[DSH+SOC] Hf2SnS4Se2 [P3m1], neutral S vacancy (site 3 of 4), 36-atom cell: calculated maximum bandgap in the neighbourhood of the Fermi energy = 1.218 eV, calculated E_gap (HOMO-LUMO) = 1.218 eV
[r2SCAN meta-GGA] HfTi2SnS8 [#12], As replacing S (As_S) (next to 1 Hf and 2 Ti), 1 of 32 replaced: electronic density of states near the Fermi level (within about 0.4 eV) = 0.214 states/eV per atom
[SG4] Ta3Cu2 [#139], neutral vacant Ta site (Va_Ta) (14-fold site), Cu-rich environment, 25 atoms per supercell (remark: doubtful: it includes the strain energy of another functional's geometry): defect formation energy = 3.3 eV
[r2SCAN meta-GGA] Hf2PdCu2(100) slab [#127], 3.4 Å thick: work function Φ = 4.0 eV